Simulation summary

tetragonal Al4CuFe3(001) [P4/mmm], slab: large
functional: RPBE
adsorption energy of H by RPBE: -0.35 eV
adsorption energy of N by RPBE: -0.87 eV
adsorption energy of H less that of N by RPBE: 0.52 eV

monoclinic ZrLa2CaO6(010) [P21/c]
functional: RPBE
adsorption energy of H by RPBE: 0.70 eV

Mg8TiHg7 [Pmm2], (114) surface
functional: RPBE
adsorption energy of H by RPBE: -0.12 eV

tetragonal WTaS(001) [P4/nmm], slab: large
functional: RPBE
adsorption energy of H by RPBE: 0.32 eV

Mg2NiZn3 [R-3m]
functional: RPBE
adsorption energy of H by RPBE: -0.11 eV

tetragonal Ru2NdGe2(001) [I4/mmm]
functional: RPBE
adsorption energy of H by RPBE: 0.20 eV
adsorption energy of S by RPBE: -1.23 eV
adsorption energy of H less that of S by RPBE: 1.44 eV

tetragonal Pd5MgTe(001) [P4/mmm]
functional: RPBE
remark: relaxed again to a volume 8% larger than its try's
adsorption energy of H by RPBE: -0.60 eV

monoclinic AuTa3C2Sb(001) [P21/m], slab: large
functional: RPBE
adsorption energy of H by RPBE: 0.58 eV

rhombohedral Pd15S2(20-25) [R-3]
functional: RPBE
adsorption energy of H by RPBE: -0.41 eV

YbPdInGa [Pnma], (001) surface
functional: RPBE
adsorption energy of H by RPBE: -0.10 eV

Zr8Si8Sb3AsTe4 [Cmm2], (001) surface, slab: large
functional: RPBE
adsorption energy of H by RPBE: 0.02 eV
adsorption energy of OH by RPBE: 0.38 eV
adsorption energy of H less that of OH by RPBE: -0.36 eV

tetragonal AuAgRh2Mg4Sb4(112) [I-4]
functional: RPBE
adsorption energy of H by RPBE: -0.38 eV

monoclinic Fe6Mn2GeAs7(101) [Pm], slab: large
functional: RPBE
adsorption energy of H by RPBE: -0.24 eV
adsorption energy of S by RPBE: -0.97 eV
adsorption energy of H less that of S by RPBE: 0.73 eV

cubic GaLa4Te3(100) [Pm-3m]
functional: RPBE
adsorption energy of H by RPBE: -0.25 eV
adsorption energy of NH2 by RPBE: -0.34 eV
adsorption energy of H less that of NH2 by RPBE: 0.09 eV

monoclinic Zr12Sc8KC16S2Cl6(001) [C2/m], slab: large
functional: RPBE
adsorption energy of H by RPBE: -0.09 eV

orthorhombic CuFe2(001) [Fmmm], slab: large
functional: RPBE
adsorption energy of H by RPBE: -0.12 eV
adsorption energy of Cl by RPBE: -0.96 eV
adsorption energy of H less that of Cl by RPBE: 0.84 eV